First-principles data

In2CS [P3m1], +2% biaxial strain in the (0001) plane, other dimensions held | r²SCAN+D3(BJ) | energy relative to the unstrained cell 9.864 meV/atom | mean in-plane stress, positive in tension 3.685 GPa
Cr2O3 [R-3c] | r²SCAN (remark: doubtful) | mean electron effective mass 2.43 m_e